DFT results

Formula, Space group, System, Functional, Remark, Result
silver (Ag), "Fm-3m, no. 225", "Ag-site P impurity at the edge dislocation (b = 1/2⟨110⟩), 1/2⟨110⟩(111) slip system, dislocation line along ⟨112⟩, one defect every 9.9 Å along the dislocation", DFT (PBEsol), the same calculation in r2SCAN missed its lab check, binding energy to the dislocation (positive if they attract) 0.25 eV
silicon (Si), "Fd-3m, no. 227", "Ag dopant on the Si lattice site at the positive (interstitial) Frank partial, Burgers vector 1/3⟨111⟩, line along ⟨110⟩, fault plane (111), core structure: 5/7 ring, with every atom fourfold, one defect per 15.4 Å of line", DFT (r2SCAN), this method missed its lab check, "binding energy to the dislocation (positive if they attract, Fermi level 0.16 eV above the valence band) 2.02 eV; binding energy to the dislocation (positive if they attract, Fermi level 0.42 eV above the valence band) 2.28 eV"
silicon carbide (SiC), "F-43m, no. 216", "Si-site Ga at the 30° C-core Shockley partial, Burgers vector 1/6⟨112⟩, line along ⟨110⟩, glide plane (111), core structure: glide set, with its core atoms paired along the line, one defect per 12.3 Å of line", HSE06 on r²SCAN geometries, the same calculation in r2SCAN missed its lab check in Si, "binding energy to the dislocation (positive if they attract, charge -1) 0.46 eV; binding energy to the dislocation (positive if they attract, charge 0) 1.11 eV"
AlAs, F-43m, "interstitial Cu at the Al core of the 30° Shockley partial, Burgers vector 1/6⟨112⟩, line along ⟨110⟩, glide plane (111), core structure: glide set, with its core atoms paired along the line, one defect per 16.1 Å of line", DFT (r2SCAN), "this method missed its lab check in Si; includes the potential of a charged line, which depends on the cell", "binding energy to the dislocation (positive if they attract, Fermi level 0.69 eV above the valence band) 0.50 eV; binding energy to the dislocation (positive if they attract, Fermi level 1.4 eV above the valence band) 0.50 eV"
tantalum (Ta), "Im-3m, no. 229", "substitutional Ni (Ta site) at the mixed-character 1/2⟨111⟩ dislocation with 71° between line and Burgers vector, 1/2⟨111⟩(110) slip system, dislocation line along ⟨111⟩, one defect every 8.5 Å along the dislocation", DFT (PBEsol), the same calculation in r2SCAN missed its lab check, binding energy to the dislocation (positive if they attract) 0.95 eV
germanium (Ge), "Fd-3m, no. 227", "substitutional N on the Ge site at the 90° Shockley partial dislocation, Burgers vector 1/6⟨112⟩, line along ⟨110⟩, glide plane (111), core structure: glide set, with the double-period reconstruction, one defect per 16.1 Å of line", DFT (r2SCAN), this method missed its lab check in Si, "binding energy to the dislocation (positive if they attract, charge -1) 1.28 eV; binding energy to the dislocation (positive if they attract, charge +1) 1.02 eV; binding energy to the dislocation (positive if they attract, charge 0) 1.03 eV"
InP, F-43m, "As on In's site at the P core of the 30° Shockley partial, Burgers vector 1/6⟨112⟩, line along ⟨110⟩, glide plane (111), core structure: glide set, with its core atoms paired along the line, one defect per 16.7 Å of line", HSE06 on r²SCAN geometries, the same calculation in r2SCAN missed its lab check in Si, "binding energy to the dislocation (positive if they attract, Fermi level 0.55 eV above the valence band) 0.50 eV; binding energy to the dislocation (positive if they attract, Fermi level 1.29 eV above the valence band) 0.93 eV"
cadmium telluride (CdTe), "F-43m, no. 216", "Cu interstitial at the Te-terminated core of the Frank partial dislocation of interstitial character, 1/3⟨111⟩ partial dislocation, line along ⟨110⟩, fault in the (111) plane, core configuration of lowest energy found, periodic images of the defect 18.5 Å apart along the line", dielectric-dependent r²SCAN hybrid on r²SCAN geometries, "the same calculation in r2SCAN missed its lab check in Si; the clean core has a lower form, which was corrected for; the core shifts or is rebuilt, so it depends on the defects' spacing; includes the potential of a charged line, which depends on the cell", "binding energy to the dislocation (positive if they attract, charge +1) 1.08 eV"
gallium antimonide (GaSb), "F-43m, no. 216", "Ga-site Fe at the 30° Sb-core Shockley partial, Burgers vector 1/6⟨112⟩, line along ⟨110⟩, glide plane (111), core structure: glide set, with its core atoms paired along the line, one defect per 17.3 Å of line", HSE06 on r²SCAN geometries, "the same calculation in r2SCAN missed its lab check in Si; includes the potential of a charged line, which depends on the cell; an electronic state is unsure", "binding energy to the dislocation (positive if they attract, charge -1) 0.45 eV"
gallium phosphide (GaP), "F-43m, no. 216", "Ga-site As at the 30° P-core Shockley partial, Burgers vector 1/6⟨112⟩, line along ⟨110⟩, glide plane (111), core structure: glide set, with its core atoms paired along the line, one defect per 15.4 Å of line", dielectric-dependent r²SCAN hybrid on r²SCAN geometries, the same calculation in r2SCAN missed its lab check in Si, "binding energy to the dislocation (positive if they attract, Fermi level at mid-gap, charge 0 at the core and +1 in the bulk) 1.26 eV"
GaAs, F-43m, "Ti on Ga's site at the As core of the Lomer edge dislocation, Burgers vector 1/2⟨110⟩, line along ⟨110⟩, glide plane (001), core structure: 5/7 ring, one defect per 16.0 Å of line", DFT (r2SCAN), "this method missed its lab check in Si; may be much too strong, as the cell's other dislocations add to the shear; includes the potential of a charged line, which depends on the cell; the crystal between the cell's cores is strongly sheared", "binding energy to the dislocation (positive if they attract, charge -1) 1.23 eV"
zinc selenide (ZnSe), "F-43m, no. 216", "substitutional Na on the Zn site at the Zn-core 30° Shockley partial, Burgers vector 1/6⟨112⟩, line along ⟨110⟩, glide plane (111), core structure: glide set, unreconstructed, one defect per 16.0 Å of line", dielectric-dependent r²SCAN hybrid on r²SCAN geometries, "the same calculation in r2SCAN missed its lab check in Si; includes the potential of a charged line, which depends on the cell", "binding energy to the dislocation (positive if they attract, charge -1) 0.94 eV"